First-principles data

At the SCAN level, KGaPo$_2$ in No. 140 shows a computed smallest direct gap of 0.728 eV.
According to MS0, MgZrCo4 in F-43m has a volume of 13 Å³/atom.
According to PBEsol+DMFT, L12 TiAl$_3$ in No. 221 has a largest lasting moment of a d shell in the paramagnet of 0.156 μB, a largest instantaneous moment of a d shell of 1.655 μB and a mass enhancement of the quasiparticles of 1.130.
At the DFT-PBEsol level, SrRuO$_4$F in No. 12 shows a volume of 19 Å³/atom.
At the MACE-MPA-0 (machine-learned potential) level, Ta6As5P in P-62m (remark: without LO-TO splitting) shows a highest zone-center phonon frequency of 292 cm-1.
At the DFT-PBEsol level, Hf$_6$NbCr$_2$In$_3$ in No. 65 shows a formation energy of -0.1 eV/atom.
At the BLYP level, PdGe in No. 129 shows a formation energy of -0.3 eV/atom.
According to DFT-r2SCAN, Na$_2$InGaH$_4$ in No. 38 has a volume of 16 Å³/atom.
According to PET-OMAD-S+D3(BJ) (machine-learned potential), Mg2STe in I-42d (at 3 GPa) has a volume of 25 Å³/atom.
At the PBEsol+D3 level, Ca3Al2Te6 in R3 (-1% biaxial strain in the (0001) plane) shows an energy relative to the unstrained cell of 1.446 meV/atom and a mean in-plane stress, positive in tension of -0.575 GPa.
At the DFT-r2SCAN level, Mo2IrNi in P4/mmm shows a formation energy of -0.1 eV/atom.
At the MACE-MPA-0 (machine-learned potential) level, TaMo$_8$ in No. 139 shows a shear modulus (Hill average) of 110.1 GPa, a Young's modulus (Hill average) of 295.7 GPa, an elastic constant C11 of 531.5 GPa, an elastic constant C12 of 207.8 GPa, an elastic constant C13 of 204.5 GPa and an elastic constant C33 of 527.5 GPa.